Calculated properties

InCrO<sub>4</sub> (space group Cmcm)
functional: r2SCAN+U
∂E<sub>g</sub>/∂p: 19.7 meV/GPa
calculated volume deformation potential of the band gap a<sub>V</sub>: -1.50 eV
calculated logarithmic volume derivative of the minimum direct bandgap: -1.47 eV
normalized volume derivative of the magnetic moment, (V/M)(dM/dV): 0.23
bulk modulus under hydrostatic loading: 76.2 GPa

BaCu<sub>2</sub>GeS<sub>4</sub> (space group I222)
functional: r²SCAN
∂E<sub>g</sub>/∂p: -95.3 meV/GPa
calculated volume deformation potential of the band gap a<sub>V</sub>: 3.13 eV
calculated logarithmic volume derivative of the minimum direct bandgap: 3.13 eV
bulk modulus under hydrostatic loading: 32.9 GPa